With PBEsol0, we obtain for In2Al5Sb6As (#160) ((0001) biaxial strain, ε = -4.5%) a calculated minimum direct energy gap of 1.318 eV.
With r2SCAN+D3(BJ), we obtain for YAlCl6 (#5) (remark: doubtful) a hole conductivity effective mass (directional harmonic mean) of 1.925 m0.
Calculations on iron monoboride (#63) (+1.5% [010] uniaxial strain, lateral dimensions fixed) with DFT (PBEsol) yield an orbital magnetic moment μ_L of the most magnetic species of 0.028 μ_B, an energy relative to the unstrained structure of 2.613 meV per atom and a uniaxial stress σ (positive in tension) of 6.794 GPa.
With r2SCAN meta-GGA, we obtain for GaAl4P4As (#160) a hole conductivity effective mass (directional harmonic mean) of 0.356 m0.